According to r²SCAN+rVV10, a free-standing (100) film of 8 cation layers cut from tetragonal (P42/nmc) ZrO2 (indexed on a 3.6 × 3.6 × 5.2 Å cell, at +3% biaxial strain, bare) (remark: not checked against measurements) has an in-plane stress along the 5.36 Å cell edge in the bulk crystal at the same strain (tensile positive) of 7.76 GPa, a σ_22 for bulk material strained to match the film (axis 2 in-plane and perpendicular to the 5.36 Å cell edge, tension positive) of 6.68 GPa and an absolute in-plane shear stress of the equally strained bulk along the 5.36 Å lattice vector of 0.03 GPa.